Simulation summary

Crystal & Symmetry & System & Theory & Remark & Result \\
\hline
Sn2Pt2S7Te & Cm & +3.6% shear strain between [001] and [010] & PET-MAD-S 1.6 (machine-learned potential) & without LO-TO splitting & top optical phonon 327 cm-1 \\
TaW4Ru & P-3m1 & - & MACE-MPA-0 (machine-learned potential) & - & shear modulus (Hill average) 113.1 GPa; Young's modulus (Hill average) 301.5 GPa; elastic constant C11 446.1 GPa; elastic constant C12 225.0 GPa; elastic constant C13 219.2 GPa; elastic constant C33 486.7 GPa \\
HgSc2Se2Te2 & C2 & at the lattice parameters of HgGa2Se2Te2 & DD-r²SCANH & - & calculated band gap 1.89 eV \\
MgPbSnS$_{3}$ & P3m1, no. 156 & - & PET-OMat-S (machine-learned potential) & - & elastic constant C44 40.07 GPa; Poisson's ratio (Hill average) 0.287; longitudinal speed of sound in a polycrystal 4.250 km/s; transverse speed of sound in a polycrystal 2.321 km/s; elastic Debye temperature 270.1 K \\
SrZn$_{3}$S$_{4}$ & P4/mmm, no. 123 & - & PBEsol & - & volume 19.1 Å³/atom \\
LaAuO$_{2}$ & R$\bar{3}$m, no. 166 & - & DD-r²SCANH & - & calculated smallest direct gap 4.462 eV \\
YCuOS & P4/nmm, no. 129 & under an applied pressure of 5 GPa & r²SCAN & without LO-TO splitting & top optical phonon 574 cm-1 \\
Hg$_{6}$ZnS$_{2}$Se$_{5}$ & R3m, no. 160 & - & r²SCAN+rVV10 & - & volume 27.0 Å³/atom \\
VIr$_{2}$Rh & P4/mmm, no. 123 & - & BEEF-vdW & - & density of states within about 0.2 eV of the Fermi level 0.579 states/eV per atom; mean Fermi velocity 4.690 10⁵ m/s; shear modulus (Hill average) 190.3 GPa; Young's modulus (Hill average) 467.4 GPa; elastic constant C11 480.6 GPa; elastic constant C12 184.1 GPa \\
PtCu2Zn3 & P4/mmm & - & PET-MAD-S 1.6 (machine-learned potential) & - & lowest optical phonon at the zone centre (negative if imaginary) 78.60 cm⁻¹ \\
NbTi$_{3}$Ge$_{2}$ & I4mm, no. 107 & - & LDA & - & volume 15.5 Å³/atom \\
MgHfAu$_{2}$ & Fm$\bar{3}$m, no. 225 & in the MgHfPd$_{2}$ lattice & AM05 & without LO-TO splitting & top optical phonon 283 cm-1 \\
Ta10AgAu & C2/m & - & r²SCAN & - & lowest optical phonon at the zone centre (negative if imaginary) 17.51 cm⁻¹ \\
Ga2Al2Te5S & Cm & - & r²SCAN+D3(BJ) & doubtful & mean electron mass 0.29 m_e \\
CaYSeS & R3m & - & LDA & - & energy of formation -2.16 eV/atom \\
Zn$_{2}$Cd$_{2}$SSe$_{2}$Te & Amm2, no. 38 & - & HSE06 & doubtful: it includes the strain energy of another functional's geometry & energy of mixing from Cd4SSe2Te and Zn4SSe2Te in the Amm2 structure 14.90 meV/atom \\
In$_{4}$Ga$_{2}$N$_{3}$As$_{3}$ & P3m1, no. 156 & - & HSE06 & - & calculated band gap 0.00 eV \\
Sc2SiGeS6 & R3 & - & MACE-MPA-0+D3(BJ) (machine-learned potential) & without LO-TO splitting & top optical phonon 501 cm-1 \\
Cu$_{2}$Ga$_{2}$Se$_{3}$Te & C2, no. 5 & shear strain of +3.6% between the [100] and [010] directions & HSE06 & - & calculated band gap 1.26 eV \\
RuRh$_{2}$Al$_{3}$ & P4/mmm, no. 123 & in the RuCo$_{2}$Al$_{3}$ lattice & PBEsol & - & resistivity from phonons at 300 K (in the basal plane) 4.269 μΩ cm; resistivity from phonons at 300 K (along c) 3.610 μΩ cm; electron-phonon coupling constant λ 0.134; electrons' mean free path at 300 K 45.15 nm \\
Ba$_{3}$SrLi$_{3}$AgAs$_{4}$ & Cm, no. 8 & - & PBEsol & - & hole mass (harmonic mean over directions) 0.230 m_e; shear modulus (Hill average) 30.58 GPa; Young's modulus (Hill average) 74.10 GPa; highest zone-centre vibration of the computed cell 373.4 cm⁻¹; energy of mixing from Ba4Li3AgAs4 and Sr4Li3AgAs4 in the Imm2 structure 4.208 meV/atom; Poisson's ratio (Hill average) 0.212 \\
AgCoP & F$\bar{4}$3m, no. 216 & in the RhCoP lattice & r²SCAN & - & lowest optical phonon at the zone centre (negative if imaginary) 247.3 cm⁻¹ \\
Ti$_{3}$MoIr$_{2}$ & Cmmm, no. 65 & -1% (001) biaxial strain & PBEsol & without LO-TO splitting & top optical phonon 302 cm-1 \\
SrPb$_{2}$Br$_{5}$Cl & Cm, no. 8 & - & MS1 & - & calculated smallest direct gap 3.763 eV \\